Computed values

formula	space group	method	result
monoclinic MoSiP	C2/m, #12	PET-OMAD, Reuss's bound at 300 K (on a structure that the potential relaxed and DFT didn't)	MLIP-predicted bulk modulus (Reuss average) at 300 K 162 GPa
ZnInGaTe4	I-4	r2SCAN+rVV10	magnetic moment per atom 0.00 μ_B/atom
cubic Ba3PCl3	Pm-3m, #221	r2SCAN	high-frequency dielectric constant ε∞ (r2SCAN) 4.14
Cs2Nb3TcO12	Pmn21	r2SCAN	magnetic moment per atom 0.00 μ_B/atom